{"compound": "uncovered (111) face of CoSi2 with a terminal silicon–cobalt–silicon trilayer", "system": "N atom (bonded to H, and to 3 Si of the surface) of intact adsorbed NH, 0.91 nm⁻² coverage", "method": "PBEsol ΔSCF on r2SCAN+rVV10 geometries", "remark": "its lab check passed, but had no case like this; a bond of the surface opens", "core-level N 1s binding energy (from the Fermi level, calibrated to one measured line) [eV]": 398.33}
{"compound": "polar Pca2₁ phase of Hf0.5Zr0.5O2 with 6.25 cat.% Mg and compensating vacancies on 3.12% of O sites", "system": "(001) film, -2% biaxial strain, one Hf15Zr15Mg2O62 SQS", "method": "DFT (PBEsol)", "remark": "not checked against measurements", "mean static permittivity (at fixed strain)": 24.4, "static permittivity normal to the film (at fixed strain)": 29.1, "mean optical permittivity": 5.18, "static permittivity along the long axis a (at fixed strain)": 20.2, "static permittivity along b (at fixed strain)": 24.0, "static permittivity along the polar axis c (at fixed strain)": 29.1}
{"compound": "amorphous HfO2 surface bearing 6.7 OH groups per nm²", "system": "reaction C4H10O3P* + H* → BuPO3H2 at a full inhibitor layer of butylphosphonic acid (bound by BuPO3H2 + OH* → PC4H10O3* + H2O; 3.3 per nm²), 1.19 nm² of surface per supercell", "method": "r2SCAN+rVV10", "remark": "an unconfirmed saddle; one patch of a glass that a learned potential made; other bonds change too", "Bader charge of the reacting H atom at the transition state [e]": 0.67}
{"compound": "oxygen vacancy in amorphous In–Ga–O (In:Ga = 3:1)", "system": "realization no. 6 of the 180-atom cell, electron chemical potential at the CBM, atomic reference ½O2", "method": "HISS", "remark": "a learned potential made the glass; not checked against measurements; corrected for the glass's own relaxation", "lowest formation energy plus long-range migration barrier (charge +2) [eV]": 3.71}
{"compound": "amorphous oxide of In and Zn in the atomic ratio 5:1", "system": "H atom (neighbours Zn at 1.77 Å (which has 3 O), In at 1.95 Å (5 O); nearest O at 2.74 and 2.82 Å; H at 1.74 Å) at an O vacancy holding two H (charge +1; as two H on metals; the missing O was bonded to 4 In and 1 Zn; nearest metals Zn at 1.9 Å, In at 2.4 Å, In at 2.6 Å, In at 2.8 Å and In at 2.8 Å)", "method": "HSE06 on r2SCAN geometries", "remark": "a learned potential made the glass; the structure isn't a minimum in HSE06; this form is never the stable one in HSE06", "isotropic ¹H hyperfine coupling [MHz]": 423, "principal ¹H hyperfine value (smallest in size) [MHz]": 420, "principal ¹H hyperfine value (middle in size) [MHz]": 422, "principal ¹H hyperfine value (largest in size) [MHz]": 429}
{"compound": "HCl adsorption complex on OH-covered amorphous InGaZnO4, with 6.9 OH groups/nm²", "system": "coverage 0.86 per nm², reacted: split into Cl (on In) and H (on O), 1 Cl-H bond opened", "method": "rev-vdW-DF2//r2SCAN+rVV10", "remark": "not checked against measurements; one small patch, and a learned potential made the glass; the surface is metastable, as it has a lower form; other products may be lower", "reactive adsorption energy from the gas (negative if exothermic) [eV]": -1.40}
{"compound": "amorphous Si3N4 with surface densities of 4.3 NH2 and 4.3 NH per nm²", "system": "(cyclopentadienyl)trimethoxohafnium adsorbed on a full inhibitor layer of acetylacetone (enol) (bound by Hacac + NH2* → C5H7O2* + NH3; 3.4 per nm²), less one molecule per cell,, A = 1.16 nm², P = 10 Pa", "method": "transition-state theory on ωB97M-V//r2SCAN+rVV10", "remark": "not checked against measurements; one patch of a glass that a learned potential made; the slab has a lower form; with estimated vibrations", "log10 of the equilibrium fractional coverage by the intact molecule, ignoring reactions (250 °C)": -11.1}
{"compound": "Sn-site Cd in free-standing 1T-SnSe2 single layer", "method": "HSE06 hybrid DFT", "remark": "such sites, shapes and spins missed their lab check", "net spin moment (charge 0) [μB]": 0.0, "distance from the Cd atom to its nearest neighbour, Se (charge 0) [Å]": 2.71, "Bader charge of the Cd atom (charge 0) [e]": 0.86, "net spin moment (charge -1) [μB]": 1, "distance from the Cd atom to its nearest neighbour, Se (charge -1) [Å]": 2.75, "Bader charge of the Cd atom (charge -1) [e]": 0.83}
{"compound": "amorphous In-Ga-Zn oxide (In:Ga:Zn = 3:1:2)", "system": "H atom (of a hydroxyl; nearest O at 0.972 and 2.37 Å; its O has In at 2.32 Å (which has 6 O), In at 2.34 Å (6 O), In at 2.36 Å (6 O)) at interstitial H (charge +1; as a hydroxyl; nearest metals In at 2.6 Å, In at 2.6 Å, In at 2.7 Å, In at 3.1 Å and In at 3.3 Å)", "method": "r2SCAN meta-GGA", "remark": "such values missed their lab check, which had only other elements; a learned potential made the glass", "quadrupole coupling C_Q of ²H [MHz]": 0.289, "field-gradient asymmetry η": 0.03}
{"compound": "gas-phase reaction AlHI2 → AlI2 + H", "method": "rev-vdW-DF2//PBE0-D3(BJ)", "remark": "not checked against measurements", "reaction enthalpy at 298 K [kJ/mol]": 320.7}
{"compound": "splitting of a free TiH2Cl2 molecule into neutral TiHCl2 and H fragments", "method": "B2GP-PLYP-D3(BJ)//ωB97X-D3(BJ)", "remark": "not checked against measurements", "bond dissociation energy at 0 K [eV]": 2.21}
{"compound": "Al6Re", "space_group": "Cmcm, No. 63", "system": "randomly distributed Al_Re substitutional defects, Re-site fraction 43%, overall site fraction 6.1/100", "method": "DFT (PBEsol)", "remark": "the perfect host distorts too", "root-mean-square displacement of the atoms from their lattice sites [Å]": 0.25, "largest principal strain against the perfect crystal at equal volume (in any cell, uncertain by up to 2 points) [%]": 1.7}